First-principles data

SiH3CH3 adsorbed on Ni-terminated δ-Ni2Si(100) (axes b < a < c) precovered with 13.4 Si per nm², 1.05 nm² cell
functional: rev-vdW-DF2
adsorbate C–H bond length: 1.10 Å
adsorbate C–Si bond length: 1.88 Å
longest silicon-hydrogen bond length in the adsorbate: 1.50 Å